Compound; Space group; Case; Method; Static dielectric constant ε_s (AMSET input); Effective polar-mode energy E_po [meV]
YHTe; P-6m2; temperature: 300, bands: hse06, carriers: holes, doping: 19; phonons at Γ and the response to a field (r2SCAN); 15.6; 40
MgS2; Pa-3; temperature: 300, carriers: holes, doping: 19; phonons at Γ and the response to a field (r2SCAN+rVV10); 8.4; 44
GeSb2I2; R-3m; temperature: 300, bands: hse06, carriers: holes, doping: 19; phonons at Γ and the response to a field (r2SCAN+rVV10); 27.6; 14
AlIBr2; Cm; temperature: 300, carriers: holes, doping: 19; phonons at Γ and the response to a field (r2SCAN+rVV10); 6.9; 37
Cs2TlBiBr6; P21/c; temperature: 300, bands: hse06, carriers: holes, doping: 19; phonons at Γ and the response to a field (r2SCAN+rVV10); 11.6; 16
AlGaAcH; P3m1; temperature: 300, bands: hse06, carriers: holes, doping: 19; phonons at Γ and the response to a field (r2SCAN); 34.7; 29
Zn3HgTe4; I-42m; temperature: 300, bands: hse06, carriers: electrons, doping: 19; phonons at Γ and the response to a field (r2SCAN+rVV10); 12.5; 17
BiCaRb2I; P4/nmm; temperature: 300, bands: hse06, carriers: electrons, doping: 19; phonons at Γ and the response to a field (r2SCAN); 8.5; 10
CdSr2N2; I4/mmm; temperature: 300, bands: hse06, carriers: holes, doping: 19; phonons at Γ and the response to a field (r2SCAN+rVV10); 15.6; 43
zinc-blende CdTe; F-43m; temperature: 300, bands: hse06, carriers: electrons, doping: 19; phonons at Γ and the response to a field (r2SCAN); 10.7; 20
orthorhombic silicon diphosphide; Pbam; temperature: 300, bands: hse06, carriers: holes, doping: 19; phonons at Γ and the response to a field (r2SCAN); 8.2; 52
MoSeS; P-3m1; temperature: 300, bands: hse06, carriers: holes, doping: 19; phonons at Γ and the response to a field (r2SCAN+rVV10); 12.6; 36